{"formula": "LaPrPt10", "sg": "Immm, orthorhombic", "xc": "HISS", "computed energy band gap [eV]": 0.0}
{"formula": "SrIr3B2", "sg": "P6/mmm, hexagonal", "xc": "HSE06", "computed energy band gap [eV]": 0.0}
{"formula": "HfZrSi", "sg": "P6_3/mmc, hexagonal", "xc": "PBEsol", "computed energy band gap [eV]": 0.0}
{"formula": "CuZnGaSe3", "sg": "Cm", "xc": "HISS+SOC", "computed energy band gap [eV]": 1.6}
{"formula": "Ba4SbAs", "sg": "P4/mmm", "case": "on the lattice of Sr4SbAs", "xc": "HSE12", "computed energy band gap [eV]": 0.0}
{"formula": "LiScSe2", "sg": "R-3m, rhombohedral", "xc": "mBEEF", "computed energy band gap [eV]": 1.7}
{"formula": "Zn3SeTe2", "sg": "Cc", "xc": "DSH", "computed energy band gap [eV]": 2.7}
{"formula": "B5P2AsBi2", "sg": "C2, monoclinic", "case": "at p = 5 GPa", "xc": "GW (G0W0 from r2SCAN)", "computed energy band gap [eV]": 1.5}
{"formula": "Hf2CoN", "sg": "Cmcm, orthorhombic", "xc": "HSE06", "computed energy band gap [eV]": 0.0}
{"formula": "Y2ScZn", "sg": "P4mm, tetragonal", "xc": "HSEsol", "computed energy band gap [eV]": 0.0}
{"formula": "YAgCuIn", "sg": "F-43m, cubic", "case": "constrained to the ScAgCuIn lattice", "xc": "SCAN", "computed energy band gap [eV]": 0.0}
{"formula": "NaRhSe2", "sg": "R-3m", "xc": "GW (G0W0 from HSE06)", "computed energy band gap [eV]": 1.7}